Simulation summary

Mn₂CoNi (P2/m, no. 10) ((001) in-plane biaxial strain of +2.4%, no out-of-plane cell relaxation) was studied in SevenNet-0 (machine-learned potential), where its strain-induced change in total energy equals 13.21 meV/atom and its mean in-plane stress σ_∥ (positive = tensile) equals 7.529 GPa.
Within LDA, CaCdF₄ (R-3m, no. 166) (biaxial ε_∥ = +0.75%, (10-10) plane) is found to have a cell volume per atom of 12.5 Å^3/atom.
Within MACE-MPA-0 (machine-learned potential), Ta₂Si₃C₅ (P3m1, no. 156) is found to have a cell volume per atom of 11.9 Å^3/atom.
Within rigid-ion Morse (force field), ordered Ge₀.₂₅Si₀.₇₅O₂ (Immm, no. 71) (remark: without LO-TO splitting) is found to have a highest phonon wavenumber at q = 0 (without LO–TO splitting) of 1035 cm⁻¹.
Within PBEsol, LuScAl2O6 (Imm2) is found to have a wavenumber of the lowest-lying optical phonon at the Brillouin zone centre (negative if imaginary) of -77.89 cm⁻¹, a mean clamped-ion dielectric constant of 4.383 and a polarization-averaged long-wavelength refractive index of 2.094.
Within PBE, CoPd (P3m1, no. 156) is found to have a cell volume per atom of 13.4 Å^3/atom.
TiCuAl2 (Imm2) was studied in PBEsol, where its total magnetic moment per atom equals 0.00 μB per atom.
BaTiAu₄Al₄ (P4mm, no. 99) was studied in PBE, where its total magnetic moment per atom equals 0.09 μB per atom.
Co₃Ni₂Si₁₀ (C2/m, no. 12) was studied in MACE-MPA-0 (machine-learned potential) (remark: without LO-TO splitting), where its highest phonon wavenumber at q = 0 (without LO–TO splitting) equals 360 cm⁻¹.
Within PBEsol, La₂AgCuSb₄ (P-4m2, no. 115) is found to have a DOS within ~0.2 eV of E_F of 0.318 states/eV per atom.
A two-dimensional crystal of Sb₄S₃SeTe₂ (uniaxially strained by +4% along a shortest lattice vector, transverse dimensions unchanged) was studied in SCAN (remark: doubtful), where its electron affinity equals 4.88 eV.
Within PET-OMat-S (machine-learned potential), ordered Si₁.₅Sn₀.₅C (P321, no. 150) is found to have a cell volume per atom of 14.8 Å^3/atom.
Within PBE+U, NaCoCrO₄ (Pmmn, no. 59) is found to have a ΔE_f of -1.80 eV atom⁻¹.
Within PBE, InGaSe₃ (P6₃/mmc, no. 194) (remark: doubtful) is found to have an elastic modulus C44 of 24.58 GPa, a ν_H of 0.362, a longitudinal acoustic velocity (polycrystalline average) of 3.754 km/s, a polycrystalline transverse sound velocity of 1.745 km/s and a Debye temperature from elastic constants of 197.8 K.
Sr₂PbTiO₆ (P4mm, no. 99) (+4.5% shear, axes [110] and [001]) was studied in PBE, where its calculated band gap equals 0.60 eV.
Within HSE06, rock-salt SrS is found to have a calculated minimum direct energy gap of 3.924 eV. Measurements on it find a smallest direct gap of 4.83 eV (NaCl structure, 2 K, at X).